Simulation summary

r²SCAN run on monoclinic Zn2SnSeS3 (space group #8) finished: hole effective mass mh* harmonically averaged over directions = 0.447 m_0, median optical transition energy E_med = 5.951 eV, ΔH_mix relative to Zn2SnSe4 (P-42m) and Zn2SnS4 (P-42m) = 3.430 meV/atom